First-principles data

CH₃C(CH₂)N* → CH₃C(CH)N* + H* on Mo(110) was studied in optB88-vdW//rev-vdW-DF2 (remark: the same calculation in rev-vdW-DF2 missed its lab check), where its activation barrier from the adsorbed reactant equals 0.48 eV.
Within r2SCAN+rVV10//rev-vdW-DF2, H loss from cyclo[CH(O)CHCHCHCH]* to the surface, giving cyclo[CCH(O)CHCHCH]* + H*, on Ru(10-15) (remark: the same calculation in rev-vdW-DF2 missed its lab check) is found to have an activation barrier from the adsorbed reactant of 0.46 eV.